* amorphous B64H15Si14C7 at 2.298 g/cm³: r2SCAN+rVV10 (remark: a learned potential made the glass) Young's modulus 213 GPa, mean coordination 5.37, mean bond length 1.833 Å, formation energy 0.219 eV/atom, pressure 3.0 GPa
* amorphous Si60N40 at 2.550 g/cm³: r2SCAN with HSE06's shift (remark: a learned potential made the glass; this method failed a lab check: refractive index) refractive index at 633 nm 3.040
* amorphous Zr64Ni29W7: DFT-r2SCAN (remark: a learned potential made the glass) density 7.774 g/cm³, mean coordination 12.4, mean bond length 3.001 Å, formation energy -0.113 eV/atom
* amorphous Al33Sr30Hf28Zr9 oxynitride with 22% N: r2SCAN+rVV10 (remark: a learned potential made the glass) density 5.625 g/cm³, Young's modulus 106 GPa, mean coordination of the cations 5.40, mean bond length 2.211 Å, formation energy -2.96 eV/atom
* Al–Hf–Y–Sr–O glass (11.8 at.% Al, 10.3 at.% Hf, 9.9 at.% Y, 7.5 at.% Sr and 60.6 at.% O): DFT-r2SCAN (remark: a learned potential made the glass) static dielectric constant 14.4
* GeAsTeSe glass (atomic ratio Ge:As:Te:Se = 13:27:8:52): r2SCAN with HSE06's shift (remark: a learned potential made the glass) refractive index at 1550 nm 2.810
* GeSbTe glass (atomic ratio Ge:Sb:Te = 20:13:67): r2SCAN+D3 (remark: a learned potential made the glass) formation energy 0.0327 eV/atom
* CoZrB glass (atomic ratio Co:Zr:B = 86:7:7): DFT-r2SCAN (remark: a learned potential made the glass) density 8.495 g/cm³, mean coordination 12.3, mean bond length 2.523 Å, formation energy 0.0305 eV/atom
* Hf–Al–O–N glass (27.7 at.% Hf, 8.8 at.% Al, 53.4 at.% O and 10.2 at.% N): r2SCAN with HSE06's shift (remark: a learned potential made the glass) calculated Tauc gap 4.28 eV, refractive index at 633 nm 2.139
* amorphous Si74H17O9 at 2.351 g/cm³: r2SCAN+rVV10 (remark: a learned potential made the glass) Young's modulus 100 GPa, mean coordination 3.79, mean bond length 2.243 Å, formation energy -0.152 eV/atom, pressure 4.5 GPa
* amorphous Sn46In27Zr27 oxide: DFT-r2SCAN (remark: a learned potential made the glass) static dielectric constant 16.7
* Zr–Hf–O–N glass (29.2 at.% Zr, 5.1 at.% Hf, 59.8 at.% O and 5.9 at.% N): r2SCAN with HSE06's shift (remark: a learned potential made the glass) calculated Tauc gap 4.07 eV, refractive index at 633 nm 2.262
* amorphous Hf82La13Sr5 oxide: r2SCAN with HSE06's shift (remark: a learned potential made the glass) calculated Tauc gap 5.41 eV, refractive index at 633 nm 2.060
* Hf–Mg–O glass (26.5 at.% Hf, 10.3 at.% Mg and 63.2 at.% O): r2SCAN+rVV10 (remark: a learned potential made the glass) density 8.164 g/cm³, Young's modulus 142 GPa, mean coordination of the cations 5.94, mean bond length 2.084 Å, formation energy -3.56 eV/atom
* amorphous Hf30Ta29Al25Sc16 oxide: DFT-r2SCAN (remark: a learned potential made the glass) static dielectric constant 15.8
* amorphous Si65La35 oxynitride with 55% N: r2SCAN+rVV10 (remark: a learned potential made the glass) density 4.399 g/cm³, Young's modulus 113 GPa, mean coordination of the cations 4.99, mean bond length 2.120 Å, formation energy -2.20 eV/atom